Task: estimate the r²SCAN+rVV10 result for AgScSeSrTe2 (Cmcm).
Answer: formation energy from the elements -1.4 eV atom⁻¹

Q: What does r²SCAN give for FeNiZn (I4mm)?
A: The formation energy from the elements is -0.1 eV atom⁻¹.